First-principles data

With HSE06+SOC, we obtain for free carriers (electrons) in KBiO₂ (C2/c) a Seebeck coefficient at 300 K (doping 1e+18 per cm³) of -452 μV/K, a Seebeck coefficient at 300 K (doping 1e+19 per cm³) of -257 μV/K, a Seebeck coefficient at 300 K (doping 1e+20 per cm³) of -92 μV/K and a Seebeck coefficient at 300 K (doping 1e+21 per cm³) of -22 μV/K.
With r²SCAN+SOC, we obtain for p-type conduction in BaSnGeO₅ (C2/c) a Seebeck coefficient at 300 K (doping 1e+18 per cm³) of 708 μV/K, a Seebeck coefficient at 300 K (doping 1e+19 per cm³) of 510 μV/K, a Seebeck coefficient at 300 K (doping 1e+20 per cm³) of 312 μV/K and a Seebeck coefficient at 300 K (doping 1e+21 per cm³) of 118 μV/K.
With r²SCAN+SOC, we obtain for free carriers (electrons) in BaLa₂ZnO₅ (I4/mcm) a Seebeck coefficient at 300 K (doping 1e+18 per cm³) of -500 μV/K, a Seebeck coefficient at 300 K (doping 1e+19 per cm³) of -304 μV/K, a Seebeck coefficient at 300 K (doping 1e+20 per cm³) of -128 μV/K and a Seebeck coefficient at 300 K (doping 1e+21 per cm³) of -30 μV/K.
With r²SCAN+SOC, we obtain for p-type conduction in Cu₂InAlS₄ (I4̄2m) (remark: The undoped crystal's own electrons and holes change the coefficient by 10 μV/K or more up to 10¹⁸ per cm³ at 900 K, and the second set's often at heavier doping and lower temperature too. Those values hang on the gap, and on giving electrons and holes the same relaxation time. r2SCAN usually makes a gap too narrow. HSE06 gives these bands a gap of 1.75 eV) a Seebeck coefficient at 300 K (doping 1e+18 per cm³) of 576 μV/K, a Seebeck coefficient at 300 K (doping 1e+19 per cm³) of 381 μV/K, a Seebeck coefficient at 300 K (doping 1e+20 per cm³) of 204 μV/K and a Seebeck coefficient at 300 K (doping 1e+21 per cm³) of 84 μV/K.
With HSE06+SOC, we obtain for free carriers (electrons) in β1-K₂ThF₆ a Seebeck coefficient at 300 K (doping 1e+18 per cm³) of -504 μV/K, a Seebeck coefficient at 300 K (doping 1e+19 per cm³) of -308 μV/K, a Seebeck coefficient at 300 K (doping 1e+20 per cm³) of -133 μV/K and a Seebeck coefficient at 300 K (doping 1e+21 per cm³) of -26 μV/K.
With r²SCAN+SOC, we obtain for p-type conduction in Ga₂Te₂S (Imm2) a Seebeck coefficient at 300 K (doping 1e+18 per cm³) of 446 μV/K, a Seebeck coefficient at 300 K (doping 1e+19 per cm³) of 260 μV/K, a Seebeck coefficient at 300 K (doping 1e+20 per cm³) of 131 μV/K and a Seebeck coefficient at 300 K (doping 1e+21 per cm³) of 58 μV/K.
With HSE06+SOC, we obtain for electrons in InS (R-3m) a Seebeck coefficient at 300 K (doping 1e+18 per cm³) of -278 μV/K, a Seebeck coefficient at 300 K (doping 1e+19 per cm³) of -110 μV/K and a Seebeck coefficient at 300 K (doping 1e+20 per cm³) of -29 μV/K.
With r²SCAN+SOC, we obtain for free carriers (electrons) in SrBiGaO₅ (C2/c) a Seebeck coefficient at 300 K (doping 1e+18 per cm³) of -370 μV/K, a Seebeck coefficient at 300 K (doping 1e+19 per cm³) of -183 μV/K and a Seebeck coefficient at 300 K (doping 1e+20 per cm³) of -56 μV/K.
Calculations on free carriers (electrons) in ordered Mg₀.₅Cd₀.₅Te (P3m1) with r²SCAN+SOC yield a Seebeck coefficient at 300 K (doping 1e+18 per cm³) of -252 μV/K, a Seebeck coefficient at 300 K (doping 1e+19 per cm³) of -93 μV/K and a Seebeck coefficient at 300 K (doping 1e+20 per cm³) of -25 μV/K.
Calculations on free carriers (electrons) in Mg₂SnSiN₄ (I4̄2m) with r²SCAN+SOC yield a Seebeck coefficient at 300 K (doping 1e+18 per cm³) of -319 μV/K, a Seebeck coefficient at 300 K (doping 1e+19 per cm³) of -141 μV/K and a Seebeck coefficient at 300 K (doping 1e+20 per cm³) of -38 μV/K.
With HSE06+SOC, we obtain for free carriers (electrons) in LiH₂AsO₄ (Pna2₁) a Seebeck coefficient at 300 K (doping 1e+18 per cm³) of -421 μV/K, a Seebeck coefficient at 300 K (doping 1e+19 per cm³) of -229 μV/K and a Seebeck coefficient at 300 K (doping 1e+20 per cm³) of -77 μV/K.
Calculations on p-type conduction in KCaBe₂(BO₃)₂F (P3̄1c) with r²SCAN+SOC yield a Seebeck coefficient at 300 K (doping 1e+18 per cm³) of 758 μV/K, a Seebeck coefficient at 300 K (doping 1e+19 per cm³) of 560 μV/K, a Seebeck coefficient at 300 K (doping 1e+20 per cm³) of 361 μV/K and a Seebeck coefficient at 300 K (doping 1e+21 per cm³) of 161 μV/K.
Calculations on free carriers (electrons) in CaLa₂Te₄ (I4̄2d) with r²SCAN+SOC yield a Seebeck coefficient at 300 K (doping 1e+18 per cm³) of -424 μV/K, a Seebeck coefficient at 300 K (doping 1e+19 per cm³) of -238 μV/K, a Seebeck coefficient at 300 K (doping 1e+20 per cm³) of -131 μV/K and a Seebeck coefficient at 300 K (doping 1e+21 per cm³) of -74 μV/K.
Calculations on electrons in Ca4MgAl2Si3O14 (P1) with HSE06+SOC yield a Seebeck coefficient at 300 K (doping 1e+18 per cm³) of -395 μV/K, a Seebeck coefficient at 300 K (doping 1e+19 per cm³) of -206 μV/K and a Seebeck coefficient at 300 K (doping 1e+20 per cm³) of -65 μV/K.
Calculations on p-type conduction in CuGePS (R3m) with HSE06+SOC yield a Seebeck coefficient at 300 K (doping 1e+18 per cm³) of 505 μV/K, a Seebeck coefficient at 300 K (doping 1e+19 per cm³) of 310 μV/K, a Seebeck coefficient at 300 K (doping 1e+20 per cm³) of 133 μV/K and a Seebeck coefficient at 300 K (doping 1e+21 per cm³) of 36 μV/K.
Calculations on p-type conduction in Zn₄TeSe₂S (I4̄2m) with r²SCAN+SOC yield a Seebeck coefficient at 300 K (doping 1e+18 per cm³) of 464 μV/K, a Seebeck coefficient at 300 K (doping 1e+19 per cm³) of 279 μV/K, a Seebeck coefficient at 300 K (doping 1e+20 per cm³) of 136 μV/K and a Seebeck coefficient at 300 K (doping 1e+21 per cm³) of 46 μV/K.